Calculated properties

| compound | symmetry | system | method | remark | result | observed |
|---|---|---|---|---|---|---|
| platinum | Fm-3m | - | rVV10 | - | elastic constant C44 54.93 GPa | C44 = 76.5 GPa (fcc) |
| LiAg5Ge2 | Pm | - | PBEsol | - | formation energy -0.1 eV/atom | - |
| zirconium(III) nitride | P63/mmc | (0001) biaxial strain, ε = -0.5% | WC | doubtful | mean Fermi velocity 4.650 10⁵ m/s | - |
| ordered CdSe0.5Te0.5 | R-3m | - | PBEsol | - | density of states within about 0.2 eV of the Fermi level 0.324 states/eV per atom; mean Fermi velocity 4.699 10⁵ m/s | - |
| wurtzite indium monoarsenide | P63mc | (0001) biaxial strain, ε∥ = -4.5%, ε⊥ = 0 | PBE | - | mean distance to the nearest neighbour 2.594 Å; shortest distance from In to its first shell of neighbours 2.594 Å; longest distance from In to its first shell of neighbours 2.624 Å | - |
| cadmium copper oxide CdCuO2 | R3m | - | PBEsol | doubtful: it includes the strain energy of another functional's geometry | formation energy -0.6 eV/atom | - |
| ScHO2 | Cmc21 | - | LDA | doubtful: it includes the strain energy of another functional's geometry | energy relative to the R-3m structure -18.31 meV/atom | - |
| ordered W0.2Mo0.8As0.6P0.4 | Cm | (010) biaxial strain, ε = +1% | PBE | - | lattice constant a 14.52 Å; lattice constant b 3.278 Å; lattice constant c 6.696 Å; density 8.954 g/cm³; mean distance to the nearest neighbour 2.496 Å; shortest distance from Mo to its first shell of neighbours 2.469 Å | - |